Simulation summary

r2SCAN+rVV10 gives the Cr-Ru-Al compound Cr3RuAl4 in P4/mmm a density of states within about 0.2 eV of the Fermi level of 0.336 states/eV per atom, a spin polarisation near the Fermi level of -51.91 % and a largest spin moment on one atom of 3.108 μB. AM05 gives VGaSe2 (vanadium gallium selenide) in R-3m a density of states within about 0.2 eV of the Fermi level of 0.590 states/eV per atom and a mean Fermi velocity of 4.098 10⁵ m/s. LDA gives GeSi7C2 in Imm2 (at 1.5 GPa) a density of states within about 0.2 eV of the Fermi level of 0.104 states/eV per atom. PBEsol predicts that the Pt-Al compound Pt2Al3 in P-3m1 ([0001], [1-100] shear strain component = +1.5%) has a density of states within about 0.2 eV of the Fermi level of 0.174 states/eV per atom, an energy relative to the unstrained cell of 0.915 meV/atom and a shear stress of 1.238 GPa. LDA predicts that CrB-type NbB in Cmcm ((010) in-plane biaxial strain of +1%) has a density of states within about 0.2 eV of the Fermi level of 0.242 states/eV per atom and a mean Fermi velocity of 5.724 10⁵ m/s. HSE06 predicts that Zr2Al3Ni in R-3m has a density of states within about 0.2 eV of the Fermi level of 0.626 states/eV per atom. vdW-DF2 predicts that Ba2IrO6 (barium iridium oxide) in Fm-3m ((110) in-plane biaxial strain of +4.5%) has a density of states within about 0.2 eV of the Fermi level of 0.670 states/eV per atom. r2SCAN+rVV10 predicts that NiVCl4I2 in C2/m (remark: doubtful) has a density of states within about 0.2 eV of the Fermi level of 0.231 states/eV per atom. PBEsol gives the Nb-V-Fe compound Nb2V3Fe in R-3m (+1.6% equibiaxial strain in (0001), other strain components zero) (remark: doubtful: the average over energy may be far from the value at the Fermi level itself, and can even change the other way) a density of states within about 0.2 eV of the Fermi level of 0.960 states/eV per atom. OFR2 gives NbIrSi in P-62m (on the lattice of MoIrSi) a density of states within about 0.2 eV of the Fermi level of 0.907 states/eV per atom. TM predicts that W has a density of states within about 0.2 eV of the Fermi level of 0.422 states/eV per atom and a mean Fermi velocity of 8.007 10⁵ m/s. PBEsol gives the Ti-Nb-Al compound TiNb5Al2 in P-4m2 a density of states within about 0.2 eV of the Fermi level of 1.503 states/eV per atom. HSE06 predicts that the Cu-Mo compound CuMo8 in I4/mmm (+1.5% strain along [110], no Poisson relaxation) has a density of states within about 0.2 eV of the Fermi level of 0.580 states/eV per atom, an energy relative to the unstrained cell of 3.607 meV/atom and a uniaxial stress, positive in tension of 4.982 GPa. vdW-DF-cx predicts that K2BaIrO5 in Immm (+1% biaxial strain in the (001) plane, other dimensions held) has a density of states within about 0.2 eV of the Fermi level of 0.811 states/eV per atom. HSEsol predicts that Zr6C in P-31m has a density of states within about 0.2 eV of the Fermi level of 0.504 states/eV per atom, a shear modulus (Hill average) of 65.17 GPa, a Young's modulus (Hill average) of 163.5 GPa, an elastic constant C11 of 201.5 GPa, an elastic constant C12 of 64.47 GPa and an elastic constant C13 of 65.82 GPa. PBEsol predicts that the Sr-Co-Pd-Ga compound Sr2CoPd3Ga4 in P-4m2 (remark: doubtful: it relaxed to a cell whose proportions differ from the given one's by over 8%) has a density of states within about 0.2 eV of the Fermi level of 0.572 states/eV per atom, a spin polarisation near the Fermi level of 3.55 % and a largest spin moment on one atom of 0.116 μB. r2SCAN predicts that Hf2WPt in P4/mmm has a density of states within about 0.2 eV of the Fermi level of 0.634 states/eV per atom, a mean Fermi velocity of 4.753 10⁵ m/s, a shear modulus (Hill average) of 69.99 GPa, a Young's modulus (Hill average) of 187.1 GPa, an elastic constant C11 of 272.8 GPa and an elastic constant C12 of 174.0 GPa. r2SCAN gives ordered Ta0.5Nb0.5Pd3 in P-6m2 ((11-20) in-plane biaxial strain of +1%) a density of states within about 0.2 eV of the Fermi level of 0.486 states/eV per atom, an energy relative to the unstrained cell of 3.639 meV/atom and a mean in-plane stress, positive in tension of 3.811 GPa. vdW-DF2 predicts that the Mo-Co-Al compound Mo2Co3Al in Cmmm (at 6 gigapascals) has a density of states within about 0.2 eV of the Fermi level of 0.863 states/eV per atom. MS1 gives V6RuCo in Pm-3 (+1% uniaxial strain along [001]) a density of states within about 0.2 eV of the Fermi level of 0.746 states/eV per atom. r2SCAN-L gives the Sc-Ga-Al compound ScGa2Al2 in I4/mmm a density of states within about 0.2 eV of the Fermi level of 0.461 states/eV per atom. r2SCAN gives the V-Rh-Ga compound V6RhGa in Pm-3 ((110) in-plane biaxial strain of -2.25%) a density of states within about 0.2 eV of the Fermi level of 0.955 states/eV per atom, an energy relative to the unstrained cell of 15.56 meV/atom and a mean in-plane stress, positive in tension of -8.438 GPa. rev-vdW-DF2 gives Ge3Te4 in R-3m (remark: doubtful) a density of states within about 0.2 eV of the Fermi level of 0.571 states/eV per atom. r2SCAN predicts that BaFe2SnO6 in P4/mmm (remark: doubtful) has a density of states within about 0.2 eV of the Fermi level of 0.344 states/eV per atom. HSEsol predicts that δ-SnAu in P63/mmc ((0001) in-plane biaxial strain of -1%) has a density of states within about 0.2 eV of the Fermi level of 0.296 states/eV per atom and a mean Fermi velocity of 12.93 10⁵ m/s. r2SCAN predicts that CsCuF4 in P4/mmm has a density of states within about 0.2 eV of the Fermi level of 0.234 states/eV per atom. HSE06+D3(BJ) gives TaO2 in Fmm2 a density of states within about 0.2 eV of the Fermi level of 0.364 states/eV per atom and a mean Fermi velocity of 3.326 10⁵ m/s. LAK predicts that Zr4GaCdC2 (zirconium gallium cadmium carbide) in P-6m2 has a density of states within about 0.2 eV of the Fermi level of 0.428 states/eV per atom. r2SCAN gives Ni2CuSe6 in C2/m (remark: doubtful: it relaxed to a cell whose proportions differ from the given one's by over 8%) a density of states within about 0.2 eV of the Fermi level of 0.429 states/eV per atom, a shear modulus (Hill average) of 20.45 GPa, a Young's modulus (Hill average) of 53.66 GPa, a Poisson's ratio (Hill average) of 0.312, a longitudinal speed of sound in a polycrystal of 3.429 km/s and a transverse speed of sound in a polycrystal of 1.792 km/s. v2-sregTM predicts that the Ni-Ag-In compound NiAg2In3 in P3m1 has a density of states within about 0.2 eV of the Fermi level of 0.399 states/eV per atom. r2SCAN predicts that Ga2MgSrBaSb4 in Cm (remark: doubtful) has a density of states within about 0.2 eV of the Fermi level of 0.167 states/eV per atom. PBEsol+U+SOC gives the Ca-Pd compound CaPd5 in F-43m a density of states within about 0.2 eV of the Fermi level of 0.711 states/eV per atom.